First-principles data

| compound | system | method | remark | result |
|---|---|---|---|---|
| amorphous TiSi2O6 | one Cl2 molecule, at one cell's lowest site, centred 2.7 Å from the nearest atom of the undisturbed glass, closest contact Cl to Ti 2.76 Å, at rest | r2SCAN+rVV10 | a learned potential made the glass; bonds of the glass change; for the intact gas, which may also react with the glass; counted from a lower form of the glass | highest harmonic normal-mode frequency of the gas species with the glass network fixed 530 cm⁻¹; 2nd highest harmonic vibrational wavenumber of the guest in the rigid glass 180 cm⁻¹; 3rd highest harmonic vibrational wavenumber of the guest in the rigid glass 180 cm⁻¹; 4th largest harmonic wavenumber of the guest species with the host immobilized 150 cm⁻¹; 5th largest harmonic wavenumber of the guest species with the host immobilized 100 cm⁻¹; 6th largest harmonic wavenumber of the guest species with the host immobilized 90 cm⁻¹ |
| low-cristobalite SiO2(101) (single-silanol coverage: 4.9 nm⁻²) | band of the antisymmetric deformation of CH3 bonded to two Al (2 modes per cell) at the reacting site after the step O-SiMe3* + Al2Me6 → O-Al2Me5* + SiMe4 (earlier: SiMe3(NMe2) binds at O-H and loses NMe2 as HNMe2), A_cell = 1.6 nm² | DFT-PBEsol | not checked against measurements; the product may have lower forms | IR band intensity per simulation cell (electric field along the surface normal) 0.9 km/mol |